formula  space group  method  remark  result
A15 V₃Ir  Pm3̄n, No. 223  LDA  doubtful  density of states N(E) averaged over approximately EF ± 0.2 eV 0.713 states/eV per atom
BaHTeI  P63mc  PBEsol  -  electron band mass 0.66 mₑ